At the r²SCAN+rVV10 level, BaZnBi2 (space group I4/mmm, #139) shows a bulk modulus of 39 GPa.

According to r²SCAN, SrLa2Mn6Ge6 (space group I4/mmm, #139) has a net magnetic moment of 0.00 μB per atom.